[HSE06 hybrid DFT] Cu2InAlSeS3 [P1]: theoretical smallest direct gap = 1.91 eV